Calculated properties

formula & case & theory & remark & result \\
\hline
the reaction cyclo[CH(SiI2)CHCHCHCH]* → (Cp)* + SiI2* on Co/Si-terminated CoSi(100) & - & harmonic transition-state theory on rev-vdW-DF2 & this method missed its lab check on barriers; the barrier may be far too high, as the path may not begin at the reactant's lowest pose & log10 k$_b$ (s⁻¹ per site, unit coverages) at 300 °C 4.3 \\
BI$_3$* → BI$_2$* + I* on Mo(110) precovered with 23.2 B/nm² & in-plane cell area 1.12 nm² & harmonic transition-state theory on rev-vdW-DF2 & this method missed its lab check on clean surfaces' barriers & log10 k$_b$ (s⁻¹ per site, unit coverages) at 300 °C 6.1; log10 of the probability of reaction per surface impingement from the gas at 300 °C 0.0 \\
H atom transfer from adsorbed CH$_3$C(CH$_2$)CH$_3$ to the Si-terminated TaSi$_2$(10$\bar{1}$2) surface, leaving CH$_3$C(CH)CH$_3$* & - & harmonic transition-state theory on RPBE//rev-vdW-DF2 & - & log10 k$_b$ (s⁻¹ per site, unit coverages) at 300 °C 4.6; log10 of the probability of reaction per surface impingement from the gas at 300 °C -12.2 \\
fragmentation of surface-bound Al(CH$_3$CH(CH$_2$)CH$_3$)3Cl into Al(CH$_3$CH(CH$_2$)CH$_3$)2Cl and CH$_3$CH(CH$_2$)CH$_3$ adsorbates on the (110) face of RhAl with a mixed aluminum–rhodium top layer & - & harmonic transition-state theory on r2SCAN+rVV10//rev-vdW-DF2 & the same calculation in rev-vdW-DF2 missed its lab check on barriers; an adsorbate has partly split & log10 k$_b$ (s⁻¹ per site, unit coverages) at 300 °C -0.2 \\
SiCl$_3$OCH(CH$_3$)$_2$(ads) → SiCl$_2$OCH(CH$_3$)$_2$(ads) + Cl(ads) on Si-terminated C54-phase TiSi$_2$(111) & - & harmonic transition-state theory on RPBE//rev-vdW-DF2 & - & log10 k$_b$ (s⁻¹ per site, unit coverages) at 300 °C 1.7; log10 of the probability of reaction per surface impingement from the gas at 300 °C -16.3 \\
reaction Ru(EtCp)(dmpd)* + O* → Ru(dmpd)* + cyclo[C(CH2CH3)(O)CHCHCHCH]* on Ru(0001) & dmpd: 2,4-dimethylpentadienyl & harmonic transition-state theory on RPBE//rev-vdW-DF2 & a lower path, on which other bonds change too, may exist; only an estimate, as no saddle converged & log10 k$_b$ (s⁻¹ per site, unit coverages) at 300 °C -9.9 \\
CH$_2$NC* → CH$_2$* + CN* on the Mo/N-terminated β-Mo$_2$N(001) surface & - & harmonic transition-state theory on r2SCAN+rVV10//rev-vdW-DF2 & the same calculation in rev-vdW-DF2 missed its lab check on barriers & log10 k$_b$ (s⁻¹ per site, unit coverages) at 300 °C -2.0 \\
decomposition of surface-bound SiHBr$_3$ to surface-bound SiBr$_3$ and hydrogen adatom on W(110) & - & harmonic transition-state theory on RPBE//rev-vdW-DF2 & it probably has a faster way to split; the saddle is mainly another motion than the bond's breaking & log10 k$_b$ (s⁻¹ per site, unit coverages) at 300 °C -7.0; log10 of the probability of reaction per surface impingement from the gas at 300 °C -7.5 \\
surface reaction cyclo[CH$_2$CH$_2$CH$_2$CH$_2$CH$_2$](ads) → cyclo[CH$_2$CH$_2$CH$_2$CH$_2$CH](ads) + H(ads) on Rh(111) & - & harmonic transition-state theory on RPBE//rev-vdW-DF2 & - & log10 k$_b$ (s⁻¹ per site, unit coverages) at 300 °C 9.2; log10 of the probability of reaction per surface impingement from the gas at 300 °C -12.4 \\
ligand transfer from Al(CH$_3$CH(CH$_2$)CH$_3$)3Cl* to Ta(CH$_3$)$_3$Cl* giving Al(CH$_3$CH(CH$_2$)CH$_3$)2Cl* and Ta(CH$_3$CH(CH$_2$)CH$_3$)(CH$_3$)$_3$Cl* on Al-terminated Al$_3$Ta(110) & - & harmonic transition-state theory on RPBE//rev-vdW-DF2 & a pose with a barely broken bond is lower & log10 k$_b$ (s⁻¹ per site, unit coverages) at 300 °C -3.0 \\
the reaction CH3NH2* → CH3NH* + H* on Al-terminated RuAl(100) & - & harmonic transition-state theory on RPBE//rev-vdW-DF2 & - & log10 k$_b$ (s⁻¹ per site, unit coverages) at 300 °C 1.9; log10 of the probability of reaction per surface impingement from the gas at 300 °C -6.9 \\
the reaction HCl* → Cl* + H* on Si-terminated tetragonal MoSi2(112) precovered with 14.5 O per nm² & 1.24 nm² cell & harmonic transition-state theory on optB88-vdW//rev-vdW-DF2 & the same calculation in rev-vdW-DF2 missed its lab check on clean surfaces' barriers; the surface itself rearranges; the layer rearranges into a higher form than its reference, and a lower one may exist; the layer has a lower arrangement that the search missed; may include a further rebuilding of the surface & log10 k$_b$ (s⁻¹ per site, unit coverages) at 300 °C -3.9 \\
bond scission of adsorbed CHCHC that gives CHC* and CH* on Si-terminated WSi$_2$(112) with the tetragonal crystal structure & - & harmonic transition-state theory on r2SCAN+rVV10//rev-vdW-DF2 & the same calculation in rev-vdW-DF2 missed its lab check on barriers; the surface itself rearranges; a much lower path may exist & log10 k$_b$ (s⁻¹ per site, unit coverages) at 300 °C -7.9 \\
elementary step NH$_3$* + F* → NH$_2$* + HF* on Al/Co-terminated CoAl(110) & - & harmonic transition-state theory on RPBE//rev-vdW-DF2 & - & log10 k$_b$ (s⁻¹ per site, unit coverages) at 300 °C 9.0 \\
reaction HI* → H* + I* on Al-terminated θ-CuAl2(001) precovered with 10.9 F per nm² & in-plane cell area 1.46 nm² & harmonic transition-state theory on rev-vdW-DF2 & this method missed its lab check on clean surfaces' barriers; the surface itself rearranges; the layer has a lower arrangement that the search missed; counts from the reactant's rearranged layer; the top may be too high, as its layer is in a higher form than the reactant's; the search may have missed a lower arrangement of the layer; may include a further rebuilding of the surface; only an estimate, as no saddle converged & log10 k$_b$ (s⁻¹ per site, unit coverages) at 300 °C -4.3 \\
CH$_3$C(CH$_2$)N* → CH$_2$C(CH$_2$)N* + H* on Ni/Si-terminated NiSi(111) & - & harmonic transition-state theory on RPBE//rev-vdW-DF2 & the surface itself rearranges & log10 k$_b$ (s⁻¹ per site, unit coverages) at 300 °C 1.8 \\
reaction Ti(CH3CH(CH3)O)4* → Ti(CH3CH(CH3)O)3(CH3C(CH3)O)* + H* on Al-terminated Al3Ti(110) & - & harmonic transition-state theory on optB88-vdW//rev-vdW-DF2 & the same calculation in rev-vdW-DF2 missed its lab check on barriers; a lower minimum than the products' lies just after the saddle & log10 k$_b$ (s⁻¹ per site, unit coverages) at 300 °C 3.2 \\
reaction AlH3* + CuI* → AlH3I* + Cu* on Cu(111) & - & harmonic transition-state theory on optB88-vdW//rev-vdW-DF2 & the same calculation in rev-vdW-DF2 missed its lab check on barriers; a bond is so stretched that an adsorbate may be little more than its pieces; close to its periodic image, so may depend on the cell's size; the barrier may be too low, as DFT didn't follow the whole path; no saddle was found on the path & log10 k$_b$ (s⁻¹ per site, unit coverages) at 300 °C 11.9 \\
C$_2$H$_5$(ads) → CH$_3$(ads) + CH$_2$(ads) on ScSi(010) (Sc/Si termination, cell axes c < a < b) & - & harmonic transition-state theory on RPBE//rev-vdW-DF2 & the program warned about an electronic state & log10 k$_b$ (s⁻¹ per site, unit coverages) at 300 °C 0.0 \\
SiH$_3$OC(CH$_3$)(CHC(CH$_3$)(O))* → SiH$_2$OC(CH$_3$)(CHC(CH$_3$)(O))* + H* on Ir(111) & - & harmonic transition-state theory on rev-vdW-DF2 & this method missed its lab check on barriers; a pose with a barely broken bond is lower; the barrier may be far too high, as the path may not begin at the reactant's lowest pose; it probably has a faster way to split; no saddle was found on the path; further bonds break past the saddle & log10 k$_b$ (s⁻¹ per site, unit coverages) at 300 °C -6.8 \\
Al/Sc-terminated Al3Sc(111): Al(Me-amd)Cl2* -> AlCl2* + Me-amd* & Me-amd: N,N'-dimethylacetamidinate & harmonic transition-state theory on RPBE//rev-vdW-DF2 & - & log10 k$_b$ (s⁻¹ per site, unit coverages) at 300 °C 10.9; log10 of the probability of reaction per surface impingement from the gas at 300 °C -11.8 \\
reaction Al(dmap)I2* → Al(dmap)I* + I* on Al/Ni-terminated NiAl(110) & dmap: 1-dimethylamino-2-propoxide & harmonic transition-state theory on RPBE//rev-vdW-DF2 & the barrier may be far too high, as the path may not begin at the reactant's lowest pose; the path may not begin at the reactant's pose; no saddle was found on the path & log10 k$_b$ (s⁻¹ per site, unit coverages) at 300 °C 4.3; log10 of the probability of reaction per surface impingement from the gas at 300 °C -9.1 \\
elementary step TiF$_4$* + AlI$_2$* → AlFI$_2$* + TiF$_3$* on the Al-terminated (110) surface of γ-TiAl & - & harmonic transition-state theory on r2SCAN+rVV10//rev-vdW-DF2 & the same calculation in rev-vdW-DF2 missed its lab check on barriers; the energy of spin polarization is rev-vdW-DF2's; the slab's lower magnetic state isn't used & log10 k$_b$ (s⁻¹ per site, unit coverages) at 300 °C 12.3 \\
reaction I2* → 2 I* on Ni-terminated δ-Ni2Si(100) (axes b < a < c) & - & harmonic transition-state theory on r2SCAN+rVV10//rev-vdW-DF2 & the same calculation in rev-vdW-DF2 missed its lab check on barriers; the saddle is mainly another motion than the bond's breaking; a reactant or product has no intact minimum & log10 k$_b$ (s⁻¹ per site, unit coverages) at 300 °C -12.6 \\